First-principles data

NaPd3Ge2(20-21) surface (P6/mmm)
functional: r2SCAN
specific surface energy: 0.93 J/m²

Cs3AsTe3(001) surface (P2_1/m)
functional: r²SCAN+rVV10
specific surface energy: 0.19 J/m²

ordered InSe0.75S0.25(0001) surface (P6_3mc)
functional: r²SCAN+rVV10
specific surface energy: 0.13 J/m²

Ca6La6ScGa6Al6Hf6SbO48 (R-3), (02-21) surface
functional: r2SCAN
remark: may be polar
specific surface energy: 1.40 J/m²

TiSn9O20(010) surface (C2/m)
functional: r2SCAN
specific surface energy: 1.26 J/m²

1T-LiTiS2(01-13) surface (P-3m1)
functional: r2SCAN
specific surface energy: 0.58 J/m²

La3Ni2B2N3 (I4/mmm), (114) surface, no spin
functional: r2SCAN
specific surface energy: 1.17 J/m²

Heusler Co2FeSn (Fm-3m), (311) surface
functional: r2SCAN
specific surface energy: 1.86 J/m²

K2Ba6Cd7Sn9Ge30(3-1-21) surface (R3)
functional: r²SCAN+rVV10
remark: may be polar
specific surface energy: 0.80 J/m²

Pt5P5HS5Cl2(100) surface (Cc)
functional: r2SCAN
specific surface energy: 0.04 J/m²

LiAg3(101) surface (I4/mmm)
functional: r2SCAN
specific surface energy: 0.92 J/m²

DyLuIrAu(211) surface (F-43m)
functional: r2SCAN
specific surface energy: 1.32 J/m²

K2YO2(01-12) surface (P-3m1)
functional: r2SCAN
specific surface energy: 0.24 J/m²

Zn3Sn2P4Te (F222), (053) surface
functional: r²SCAN+rVV10
specific surface energy: 0.87 J/m²

ScBr2Cl (C2/m), (100) surface
functional: r²SCAN+D4
specific surface energy: 0.08 J/m²

Nb6InSb(321) surface (Pm-3)
functional: r2SCAN
specific surface energy: 2.11 J/m²

VS3(10-2) surface (P2_1/m)
functional: r²SCAN+rVV10
remark: may be polar
specific surface energy: 0.42 J/m²

Co7Ni8Ga(310) surface (Cmmm)
functional: r2SCAN
specific surface energy: 2.27 J/m²

Li2CdTe2(11-20) surface (P3m1)
functional: r²SCAN+rVV10
specific surface energy: 0.46 J/m²

Rb3Ge2Br7(10-2) surface (P2_1/c)
functional: r²SCAN+rVV10
specific surface energy: 0.20 J/m²

AgNO3(10-14) surface (R3c)
functional: r²SCAN+rVV10
remark: may be polar
specific surface energy: 0.39 J/m²

Pt2Sn3Sb(211) surface (Pn-3m)
functional: r2SCAN
specific surface energy: 0.54 J/m²

TlSbSiO5(0001) surface (R-3), same facet, different termination
functional: r²SCAN+rVV10
specific surface energy: 0.14 J/m²

Tl2BiSc5Te10(40-3) surface (C2/m)
functional: r2SCAN
specific surface energy: 0.31 J/m²

chalcopyrite BeGeN2(112) surface
functional: r²SCAN+rVV10
remark: may be polar
specific surface energy: 3.40 J/m²

YCu2Si2(112) surface (I4/mmm)
functional: PBEsol
specific surface energy: 1.65 J/m²

alpha-Zr5Si4(112) surface
functional: r2SCAN
specific surface energy: 2.14 J/m²

BaSnIr2O6 (Cmcm), (001) surface
functional: r2SCAN
specific surface energy: 0.74 J/m²

Cs6AuCd(031) surface (Amm2)
functional: r²SCAN+rVV10
specific surface energy: 0.12 J/m²

In2SeS2(0001) surface (P-3m1)
functional: r²SCAN+rVV10
specific surface energy: 0.14 J/m²

BaCdS2(10-17) surface (R-3m)
functional: r²SCAN+rVV10
specific surface energy: 0.56 J/m²

CaZn2N2(10-11) surface (P-3m1)
functional: r2SCAN
specific surface energy: 1.17 J/m²